Computed values

Calculations on the (10-10) surface of 2H-silicon carbide (8.0 Å slab, dangling bonds saturated with H) with HSE06@PBE yield an EA of 1.60 eV.
With rev-vdW-DF2, we obtain for a 2D sheet of 1T-tin diselenide (number of layers: 4) an EA of 5.53 eV. As measured, SnSe2 (P-3m1) has an electron affinity of 5.18 eV (n-type).
Calculations on a 2D sheet of WSSe [P-3m1, no. 164] (number of layers: 4) with DFT-LDA yield an EA of 3.88 eV.
Calculations on a neutral tellurium vacancy defect (site 4 of 6) in a sheet of BiSb3Te6 (20-atom supercell) with DFT (PBE) yield an EA of 4.32 eV.
With PBEsol+D3, we obtain for the (11-20) surface of Al2NP [P3m1] (7.0 Å film) an EA of 3.77 eV.
Calculations on the (1 1 0) surface of ordered PbS0.5Se0.5 [P4/mmm, no. 123] (9.0 Å thick film) with DFT (PBE) yield an EA of 3.62 eV.
With HSE06@PBE, we obtain for the (11-20) surface of ordered Ga0.5Al0.5P [P3m1, no. 156] (11.7 Å thick film) an EA of 3.79 eV.
With DFT (PBEsol), we obtain for the (11-20) surface of BiNbLi2O6 [R-3, no. 148] (7.8 Å thick film) an EA of 5.93 eV.
Calculations on a 2D sheet of PtSnS2Se2 [Pm, no. 6] (number of layers: 2) with rev-vdW-DF2 (remark: doubtful) yield an EA of 5.36 eV.
Calculations on a neutral zirconium vacancy defect in a sheet of zirconium nitride chloride (24-atom supercell) with PBE0@PBE (remark: doubtful) yield an EA of 5.97 eV.
With DFT-LDA, we obtain for a sheet of PbCdBr4 [P2/m] (2 layers) an EA of 4.41 eV.
Calculations on a 2D sheet of Al3BN4 with RPBE yield an EA of 1.81 eV.